| crystal | space group | method | ΔE<sub>f</sub> [eV/atom] | lab value |
|---|---|---|---|---|
| monoclinic In<sub>2</sub>Ba<sub>3</sub>P<sub>4</sub> | C2/c | r²SCAN+rVV10 | -1.02 | - |
| orthorhombic In<sub>3</sub>Rh<sub>4</sub>La<sub>2</sub> | Cmce | r2SCAN | -0.74 | - |
| rhombohedral Pb<sub>4</sub>Sb<sub>3</sub> | R-3m | rev-vdW-DF2 | 0.03 | - |
| tetragonal SnGa<sub>4</sub>Sb<sub>2</sub>Te | I-4 | r2SCAN | -0.21 | - |
| tetragonal dysprosium arsenate | I4<sub>1</sub>/amd | r²SCANh | -2.66 | - |
| ThNiHg | Cmcm | r2SCAN | -0.46 | - |
| CuZn2GaS4 | I-42m | r²SCAN+rVV10 | -0.84 | - |
| tetragonal NbO<sub>5</sub>As | P4/nmm | r2SCAN | -2.11 | - |
| monoclinic VSCl | C2/m | r²SCAN+rVV10 | -1.45 | - |
| orthorhombic OsTh<sub>3</sub>Te<sub>2</sub> | Pnma | HSE06 | -1.08 | - |
| orthorhombic CoMn<sub>2</sub> | Cmcm | r2SCAN | -0.09 | - |
| tetragonal NiTiY | P4/nmm | PBEsol | -0.32 | - |
| orthorhombic GaCa | Cmcm | optB88-vdW | -0.55 | - |
| rhombohedral NaGe<sub>3</sub>SbTe<sub>5</sub> | R3m | r²SCAN+rVV10 | -0.23 | - |
| CaLa4Si3O13 | P-3 | r2SCAN | -3.57 | - |
| orthorhombic BaLi<sub>2</sub>Si | Pmmn | r2SCAN | -0.34 | - |
| monoclinic tungsten pentoxide | P2/m | r²SCAN+U | -2.08 | W2O5 (phase not stated): formation enthalpy = -337.9 kcal/mol (298 K) |
| hexagonal zinc telluride | P6<sub>3</sub>mc | r2SCAN | -0.57 | ZnTe (zincblende, F-43m): formation enthalpy = -120.5 kJ/mol (298 K) |
| orthorhombic Sc<sub>2</sub>LaS<sub>4</sub> | Cmcm | r2SCAN | -2.33 | - |
| orthorhombic NiRaO<sub>2</sub> | Cmcm | r²SCAN+U | -1.92 | - |
| hexagonal GaNiTi | P-62m | PBEsol | -0.59 | - |
| rock salt lead selenide | Fm-3m | HSE06 | -0.61 | formation enthalpy = -24.6 kcal/mol, or -0.533 eV/atom (clausthalite) |
| cubic Mg<sub>6</sub>SiO<sub>8</sub> | Fm-3m | r²SCANh | -3.00 | - |
| orthorhombic SnMgAsP | I2<sub>1</sub>2<sub>1</sub>2<sub>1</sub> | r2SCAN | -0.41 | - |